Computed values

Task: estimate the rev-vdW-DF2 result for ZrTi4N5 (I4/mmm).
Answer: density of states within about 0.2 eV of the Fermi level 0.424 states/eV per atom

Q: What does MACE-MPA-0 (machine-learned potential) give for La2NiSnO6 (P4/mmm, No. 123) (pressure: 3 GPa)?
A: The volume is 12.8 Å³/atom.

Q: What does HSE06+D3 give for C9H9NO2 (P-1, No. 2) ((001) in-plane biaxial strain of +1.2%)?
A: The theoretical band gap is 4.10 eV.

Q: What does r²SCAN give for Ni2Cu7Sn3 (Imm2, No. 44) (remark: doubtful)?
A: The lattice constant c is 7.287 Å.

Task: estimate the rSCAN result for rock salt AlP.
Answer: volume 15.9 Å³/atom

Task: estimate the r²SCAN result for NaCdI3 (R-3, No. 148).
Answer: volume 36.7 Å³/atom

Task: estimate the HSE result for Sr4GeSeCl2 (P2/m, No. 10).
Answer: theoretical smallest direct gap 0.462 eV and median energy of the optical transitions 3.272 eV

Q: What does r²SCAN give for Li2SrSe2 (P-3m1, No. 164)?
A: The formation energy is -1.79 eV/atom.

Task: estimate the OFR2 result for ScZnAlSn (Pmmm).
Answer: formation energy -0.36 eV/atom

Task: estimate the GGA-PBEsol result for Na2GaI3 (C2/m) (C2/m order).
Answer: volume 33.2 Å³/atom

Q: What does HSE give for Cs2Sr2STe2 (C2/m)?
A: The theoretical smallest direct gap is 3.369 eV and the hole mass (harmonic mean over directions) is 2.423 m_e.

Task: estimate the r²SCAN result for Ta5Fe (P4/mmm).
Answer: bulk modulus 201 GPa

Task: estimate the GGA-PBEsol result for Na2BaMnP2O8 (P-3m1, No. 164) (remark: doubtful).
Answer: hole mass (harmonic mean over directions) 3.527 m_e

Task: estimate the r²SCAN result for Fe5CoNi (Cm, No. 8).
Answer: lattice constant a 9.062 Å, lattice constant b 2.842 Å, lattice constant c 6.338 Å, density 8.167 g/cm³, mean distance to the nearest neighbour 2.452 Å and β of the conventional cell 98.70 °

Task: estimate the r²SCAN result for chalcopyrite CdGeAs2.
Answer: volume 25.3 Å³/atom

Q: What does HSE03 give for NiPd2Fe (P4/mmm) (-1% biaxial strain in the (001) plane)?
A: The net magnetic moment is 1.32 μB/atom.

Task: estimate the GW (G₀W₀@PBEsol) result for C12H16NiO2S8 (P-1, No. 2) (pressure: 4 GPa).
Answer: theoretical smallest direct gap 1.352 eV

Task: estimate the MACE-MPA-0 (machine-learned potential) result for Ba2AuNiSb2 (P-6m2, No. 187).
Answer: elastic constant C44 23.88 GPa, Poisson's ratio (Hill average) 0.272, longitudinal speed of sound in a polycrystal 3.388 km/s, transverse speed of sound in a polycrystal 1.895 km/s and elastic Debye temperature 202.4 K

Q: What does r²SCAN give for B2 NiTi (Pm-3m) (at 16 GPa) (remark: doubtful: two programs disagree under PBEsol)?
A: The refractive index at 589 nm is 2.131.

Task: estimate the PET-OMat-S (machine-learned potential) result for MgYCu2 (Fm-3m, No. 225).
Answer: longitudinal speed of sound in a polycrystal 4.089 km/s, transverse speed of sound in a polycrystal 1.791 km/s and elastic Debye temperature 228.5 K

Task: estimate the GGA-PBEsol result for SrCaMgIn7 (P-4m2, No. 115).
Answer: density of states within about 0.4 eV of the Fermi level 0.332 states/eV per atom

Q: What does PBEsol+DMFT give for CrFeIr2 (Pmmm, No. 47) ((001) biaxial strain, ε∥ = +3%, ε⊥ = 0)?
A: The theoretical band gap is 0.00 eV.

Q: What does PET-OMat-S (machine-learned potential) give for Pt2CuAl4 (I4/mmm, No. 139)?
A: The lowest optical phonon at the zone centre (negative if imaginary) is 48.85 cm⁻¹.

Task: estimate the r²SCAN result for Ta3N5 (Cmcm) (+0.5% biaxial strain in the (100) plane).
Answer: hole mass (harmonic mean over directions) 0.549 m_e, energy relative to the unstrained cell 0.669 meV/atom and mean in-plane stress, positive in tension 1.859 GPa

Task: estimate the r²SCAN result for Sn5S2Se3 (I4/mmm).
Answer: formation energy -0.40 eV/atom

Task: estimate the r²SCAN result for MgLa2SiSe6 (R-3, No. 148).
Answer: mean electron effective mass 0.57 m_e

Q: What does r²SCAN give for Au3AgIn3Sb2 (C2221, No. 20)?
A: The lattice constant a is 6.669 Å, the lattice constant b is 19.65 Å, the lattice constant c is 6.599 Å, the density is 9.882 g/cm³ and the mean distance to the nearest neighbour is 2.809 Å.

Q: What does BEEF-vdW give for CS2 (Cmce, No. 64) (pressure: 4 GPa)?
A: The lowest optical phonon at the zone centre (negative if imaginary) is 55.24 cm⁻¹.

Q: What does r²SCAN give for Nb2MoAu2 (I4/mmm, No. 139)?
A: The formation energy is -0.19 eV/atom.

Q: What does LDA give for Hf7NbC2N2 (Pmm2)?
A: The theoretical band gap is 0.00 eV.

Task: estimate the GFN1-xTB (tight binding) result for MoIr8 (I4/mmm, No. 139).
Answer: volume 15.7 Å³/atom

Task: estimate the LDA result for NbRu (P4/nmm, No. 129).
Answer: density of states within about 0.2 eV of the Fermi level 1.042 states/eV per atom